First-principles data

At the HSE06 hybrid DFT level, DyAsTe in Pnma (remark: 4f levels left out) shows a theoretical least direct gap of 0.57 eV, a theoretical band gap with spin-orbit coupling of 0.48 eV and a theoretical least direct gap with spin-orbit coupling of 0.52 eV. At the r2SCAN meta-GGA level, Ca<sub>3</sub>Zn<sub>4</sub>P<sub>2</sub> in P-62m, #189 shows an interband ε2 (0.5 eV) of 3.7, an interband ε2 (0.75 eV) of 6.7, an interband ε2 (1 eV) of 2.7, an interband ε2 (1.25 eV) of 7.8, an interband ε2 (1.5 eV) of 13 and an interband ε2 (2 eV) of 15. At the r2SCAN meta-GGA level, YAgMo<sub>2</sub>O<sub>8</sub> in P-1, #2 shows a theoretical least direct gap of 2.30 eV. At the r2SCAN meta-GGA level, Ba2AlSn2 in Ibam shows an elastic constant (C11) of 54.0 GPa, an elastic constant (C12) of 18.2 GPa, an elastic constant (C13) of 16.4 GPa, an elastic constant (C22) of 56.4 GPa, an elastic constant (C23) of 13.9 GPa and an elastic constant (C33) of 65.2 GPa. According to HSE06 hybrid DFT, K<sub>2</sub>NaMnBr<sub>5</sub> in Cmc2<sub>1</sub>, #36 has a theoretical least direct gap of 4.80 eV. At the r2SCAN meta-GGA level, CaMgAg<sub>4</sub> in C2/m, #12 shows an absorption of a small sphere in water (400 to 700 nm) of 30 μm²/μm³ and an absorption of a small sphere in water (700 to 1350 nm) of 2.6 μm²/μm³. At the r2SCAN meta-GGA level, IrPdZnSn in I-4m2, #119 shows a field gradient Vzz (Pd) of 4.98 ×10²¹ V/m², a field gradient's asymmetry (Pd) of 0.00, a quadrupole coupling size (Pd) of 79.4 MHz, a highest NQR line (Pd) of 23.8 MHz, a field gradient Vzz (Zn) of -2.45 ×10²¹ V/m² and a field gradient's asymmetry (Zn) of 0.00. At the r2SCAN+rVV10 level, Rb<sub>3</sub>Y<sub>2</sub>ThS<sub>6</sub> in C2/m, #12 shows a plasma frequency of 2.10 eV, a rms Fermi velocity of 3.60 ×10⁵ m/s, a resistivity times mean free path of 41.5 ×10⁻¹⁶ Ω m², a lowest plasma frequency of 1.74 eV, a highest plasma frequency of 2.28 eV and a resistivity times mean free path along best axis of 36.6 ×10⁻¹⁶ Ω m². According to r2SCAN meta-GGA, HfZrInC in R3m, #160 has a field gradient Vzz (C) of 0.28 ×10²¹ V/m² and a field gradient's asymmetry (C) of 0.00. According to r2SCAN meta-GGA, CrMn2 in P-3m1 has a states at the Fermi level per eV per atom of its element (Cr 3d) of 0.47 and a states at the Fermi level per eV per atom of its element (Mn 3d) of 0.48. At the r2SCAN+rVV10 level, Y<sub>5</sub>CTe<sub>5</sub> in C2/m, #12 shows an electrons per atom (filled shells, Y 4d) of 2.0, an electrons per atom (filled shells, C 2p) of 3.4, a band centre from the Fermi level (filled shells, C 2p) of -2.18 eV, an electrons per atom (filled shells, Te 5s) of 1.7, a band centre from the Fermi level (filled shells, Te 5s) of -11.83 eV and an electrons per atom (filled shells, Te 5p) of 4.6. At the r2SCAN+rVV10 level, RbLiHg2Br6 in P1 shows a formation energy of -1.02 eV/atom.